Computed values

| Compound | Space group | Case | Method | Remark | Result |
|---|---|---|---|---|---|
| cubic B1 N1 | F4̄3m, No. 216 | Si–vacancy defect pair (Si(B)–V(B)), charge 0, spin 1, about Cs symmetry, nucleus: N with 3 B at 1.50 to 1.52 Å, 2.8 Å from the atom with the most spin, mean of 2 alike | DD-PBE0 on HSE06 geometries | - | isotropic ¹⁴N hfcc 22.8 MHz; nitrogen-14 anisotropic hyperfine parameter (A∥ − a)/2 12.2 MHz; ¹⁴N nuclear quadrupole coupling constant 0.91 MHz; site spin magnetisation (Voronoi-cell integration) 0.456 electrons |
| wurtzite AlN | P63mc | O on N's site next to Ti on Al's site, charge +1, spin 1/2, about Cs symmetry, nucleus: N with 3 Al at 1.88 to 1.89 Å and 1 Ti at 2.07 Å, 2.07 Å from the atom with the most spin | r²SCAN on HSE06 geometries | in a test radical the isotropic part was over 25% off the all-electron value | isotropic ¹⁴N hfcc -1.30 MHz; nitrogen-14 anisotropic hyperfine parameter (A∥ − a)/2 1.57 MHz |
| orthorhombic Hf1 O2 | Pca2₁, No. 29 | N–N defect pair (N(O)–N(O)), charge +3, spin 1/2, on the O site with 3 Hf at a mean 2.10 Å and the O site with 4 Hf at a mean 2.18 Å, about C1 symmetry, nucleus: N with 1 N at 1.17 Å and 3 Hf at 2.24 to 2.70 Å, part of the defect and with the most spin | r²SCAN on HSE06 geometries | the electron may be partly the host's own; in a test radical the isotropic part was over 25% off the all-electron value | isotropic ¹⁴N hfcc 19.5 MHz; nitrogen-14 anisotropic hyperfine parameter (A∥ − a)/2 24.9 MHz |
| wurtzite GaN | P6₃mc, No. 186 | Cd–P defect pair (Cd(Ga)–P(N)), charge 0, spin 1/2, about Cs symmetry, nucleus: N with 4 Ga at 1.94 to 1.96 Å, 3.17 Å from the atom with the most spin, mean of 2 alike | HSE | - | isotropic ¹⁴N hfcc 6.30 MHz; nitrogen-14 anisotropic hyperfine parameter (A∥ − a)/2 2.51 MHz; ¹⁴N nuclear quadrupole coupling constant 0.40 MHz; quadrupole asymmetry parameter 0.67; site spin magnetisation (Voronoi-cell integration) 0.048 electrons; PAW-sphere s spin population of the atom 0.003 electrons |
| beta-Si₃N₄ | - | substitutional Rh impurity at the Si site (Rh(Si)), charge 0, spin 1/2, about Cs symmetry, nucleus: N with 2 Si at 1.73 Å and 1 Rh at 2.00 Å, 2.0 Å from the atom with the most spin | DD-PBE0 on HSE06 geometries | - | isotropic ¹⁴N hfcc 0.78 MHz; nitrogen-14 anisotropic hyperfine parameter (A∥ − a)/2 3.51 MHz; ¹⁴N nuclear quadrupole coupling constant -3.27 MHz; site spin magnetisation (Voronoi-cell integration) 0.055 electrons |
| cubic Y₂O₃ | Ia3̄, No. 206 | N–N defect pair (N(O)–N(O)), charge +3, spin 1/2, about C1 symmetry, nucleus: N with 1 N at 1.18 Å and 3 Y at 2.42 to 2.95 Å, part of the defect and with the most spin | HSE | - | isotropic ¹⁴N hfcc 8.59 MHz; nitrogen-14 anisotropic hyperfine parameter (A∥ − a)/2 23.9 MHz; ¹⁴N nuclear quadrupole coupling constant 5.32 MHz; quadrupole asymmetry parameter 0.07; site spin magnetisation (Voronoi-cell integration) 0.435 electrons; PAW-sphere s spin population of the atom 0.008 electrons |